DFT results

## Hf<sub>3</sub>GeO<sub>8</sub> [No. 121]
DFT (PBEsol) results
k²_max (thickness-shear mode): 55.9 %
highest e<sub>31</sub>,f of a substrate-clamped film: 5.27 C/m²
largest ratio of the squared effective piezoelectric coefficient e<sub>31</sub>,f to the absolute permittivity: 82.1 GPa

## sodium tantalate [No. 161]
DFT (PBEsol) results
k²_max (thickness-shear mode): 8.5 %
highest e<sub>31</sub>,f of a substrate-clamped film: 2.84 C/m²
largest ratio of the squared effective piezoelectric coefficient e<sub>31</sub>,f to the absolute permittivity: 7.8 GPa

## CoMgNaH<sub>6</sub> [No. 216]
DFT (PBEsol) results
k²_max (thickness-shear mode): 14.9 %
highest e<sub>31</sub>,f of a substrate-clamped film: 0.95 C/m²
largest ratio of the squared effective piezoelectric coefficient e<sub>31</sub>,f to the absolute permittivity: 6.9 GPa

## SnLi<sub>2</sub>GeO<sub>4</sub> [No. 8]
DFT (PBEsol) results
k²_max (thickness-shear mode): 6.2 %
highest e<sub>31</sub>,f of a substrate-clamped film: 0.84 C/m²
largest ratio of the squared effective piezoelectric coefficient e<sub>31</sub>,f to the absolute permittivity: 4.5 GPa

## Na<sub>2</sub>Sr<sub>2</sub>Ti<sub>4</sub>VSi<sub>2</sub>O<sub>20</sub>P [No. 5]
r2SCAN meta-GGA results
k²_max (thickness-shear mode): 18.5 %
highest e<sub>31</sub>,f of a substrate-clamped film: 2.76 C/m²
largest ratio of the squared effective piezoelectric coefficient e<sub>31</sub>,f to the absolute permittivity: 15.1 GPa